First-principles data

## HfTi4C2N3 in No. 12, point defect V_N⁰ (next to 1 Hf and 5 Ti), 30-atom cell, from the pure elements
optPBE-vdW results
remark: doubtful: it includes the strain energy of another functional's geometry
formation energy: 3.05 eV

## Fe2PtNi5 in No. 160
r²SCAN results
density of electronic states g(E) within roughly 0.4 eV on either side of the Fermi level: 0.970 states/eV per atom
DOS spin polarization near E_F: -69.98 %
largest local magnetic moment (spin contribution): 3.037 μB

## Pd7Au in No. 225
PBEsol results
density of electronic states g(E) within roughly 0.4 eV on either side of the Fermi level: 1.573 states/eV per atom
shear modulus (VRH average): 48.72 GPa
modulus of elasticity (Hill average): 135.1 GPa
elastic tensor component C11: 230.7 GPa
elastic tensor component C12: 183.3 GPa
elastic tensor component C44: 78.66 GPa

## YRhPtSi2 in No. 119, point defect V_Si⁰, 25-atom cell
BEEF-vdW results
density of electronic states g(E) within roughly 0.4 eV on either side of the Fermi level: 0.513 states/eV per atom

## Au3In4 in No. 220, point defect V_In⁰, 28-atom cell
r2SCAN+SOC results
remark: doubtful
density of electronic states g(E) within roughly 0.4 eV on either side of the Fermi level: 0.309 states/eV per atom

## CaLa2SnN in P2/m, Ti substituting for Sn, 1 in 6
r2SCAN+rVV10 results
density of electronic states g(E) within roughly 0.4 eV on either side of the Fermi level: 0.441 states/eV per atom
DOS spin polarization near E_F: -16.37 %
total magnetization of the cell: 5.546 μB
largest local magnetic moment (spin contribution): 2.673 μB

## 1T-ZrTe2 in P-3m1, Au substituting for Zr, 1 in 9
r2SCAN+rVV10 results
density of electronic states g(E) within roughly 0.4 eV on either side of the Fermi level: 0.290 states/eV per atom

## Mn7Fe9 in Pm-3m, Mo substituting for Mn (site 3 of 3), 1 in 14
r²SCAN results
remark: doubtful: the cell isn't fully relaxed
density of electronic states g(E) within roughly 0.4 eV on either side of the Fermi level: 1.096 states/eV per atom
DOS spin polarization near E_F: -55.82 %
total magnetization of the cell: 90.89 μB
largest local magnetic moment (spin contribution): 3.454 μB

## Cs2GeBr6 in No. 225
LDA results
CBM effective mass: 0.45 m₀

## TiCu3 in No. 194
HISS results
computed electronic band gap: 0.00 eV

## 2H-YCuO2 in No. 194, point defect Au_Y, 1 in 8
HSE06 results
remark: doubtful
computed largest spacing between adjacent energy levels near the Fermi level: 1.862 eV
lab value: undoped YCuO2 (phase not stated): optical gap = 3.5 eV

## SnW2MoS8 in No. 187, point defect As_S (site 2 of 4), 1 in 24
r2SCAN+D3(BJ) results
substitution energy: 1.98 eV